In the lab, In2O3 (Ia-3) shows an electron mass of 0.3 m_e (density-of-states).
Task: estimate the HSE06 with spin-orbit coupling where it matters result for bixbyite indium oxide (carriers: electrons).
Answer: mean electron effective mass 0.23 m_e

Q: What does HSE06 with spin-orbit coupling where it matters, over all directions give for Li4YMgP3 in R3m, no. 160?
A: The mean electron effective mass is 0.46 m_e.

Q: What does r²SCAN, without spin-orbit coupling, over all directions give for CaAl2GeO6 in P21/c?
A: The mean electron effective mass is 0.44 m_e.

Task: estimate the HSE06 with spin-orbit coupling where it matters result for NaSbSe2 in R-3m.
Answer: mean electron effective mass 0.20 m_e